First-principles data

Formula & Case & Functional & Remark & Result \\
\hline
Cl-passivated Si(110) & reaction GeCl2(g) + Cl* → GeCl3* (insertion in a surface bond) at a surface Si atom, surface cell area 1.25 nm² & transition-state theory on HSE06-D3(BJ)//r2SCAN+rVV10 with a CCSD(T) cluster correction & not checked against measurements; includes the strain of a crowded layer & common logarithm of the rate constant in s⁻¹ for the adsorbed reactant to cross the barrier at 800 °C 1.3; common logarithm of the rate constant in s⁻¹ for the adsorbed reactant to cross the barrier at 1000 °C 3.0 \\
Si(001)-(2×1)-H surface & reaction SiHCl3(g) + H* → SiHCl2* + HCl(g) (exchange with a surface group; the two bonds swap partners) at a surface Ge atom next to Si, surface cell area 2.36 nm² & transition-state theory on ωB97M-V//r2SCAN+rVV10 & not checked against measurements & common logarithm of the rate constant in s⁻¹ for the adsorbed reactant to cross the barrier at 800 °C 3.8; common logarithm of the rate constant in s⁻¹ for the adsorbed reactant to cross the barrier at 1000 °C 5.2 \\
hydroxylated α-cristobalite SiO₂(101) (single silanols, 4.9 OH/nm²) & reaction O-SiH2(NEt2)* + NH2 → O-SiH(NEt2)* + NH3 (hydrogen abstraction by a radical; following O-H* + SiH2(NEt2)2 → O-SiH2(NEt2)* + HNEt2; the grafted Si is bonded to one O of the surface), 1.63 nm² surface cell & transition-state theory on r2SCAN+rVV10 & not checked against measurements; depends by tenths of an eV on whether the radical is hydrogen-bonded; depends on whether the radical takes a hydrogen bond & lg(k/s⁻¹) for passage over the barrier from the adsorbed state at 400 °C 11.6 \\